First-principles data

With transition-state theory on HSE06-D3(BJ)//r²SCAN+rVV10, we obtain for the reaction C6H12BO3* + H* → C6H13BO3 at a full inhibitor layer of pinacolborane (bound by HBpin + H* → BC6H12O2* + H2; 2.7 per nm²) on amorphous Al2O3 with 7.2×10¹⁴ OH/cm² (1.11 nm² surface unit cell) (remark: r2SCAN+rVV10 missed its lab check on layers' densities and losses; one patch of a glass that a learned potential made; the slab has a lower form) a base-10 logarithm of the per-site net rate in s⁻¹ at 150 °C, assuming no competing reactions of 2.0, a base-10 logarithm of the per-site net rate in s⁻¹ at 250 °C, assuming no competing reactions of 5.3, a base-10 logarithm of the per-site net rate in s⁻¹ at 350 °C, assuming no competing reactions of 7.3 and a base-10 logarithm of the per-site net rate in s⁻¹ at 450 °C, assuming no competing reactions of 8.5.